DFT results

Compound  Symmetry  System  Functional  Remark  Voronoi spin population of the atom [electrons]
elemental silicon (Si)  -  Ag substitutional, charge 0, spin 1/2, about Cs symmetry, nucleus: Si with 4 Si at 2.35 to 2.36 Å, 6.71 Å from the atom with the most spin, mean of 2 alike  r²SCAN on HSE06 geometries  not the lowest state that a search found; not HSE06's ground state; may be spin-contaminated; sensitive to the k-mesh  0.031
4H-carborundum  P63mc  interstitial O adjacent to B on the C site, 4H polytype, charge 0, spin 1/2, on the hexagonal site of C, about Cs symmetry, nucleus: Si with 1 O at 1.63 Å and 3 C at 1.85 Å, 2.68 Å from the atom with the most spin  DD-PBE0 on HSE06 geometries  this charge is never the stable one  0.018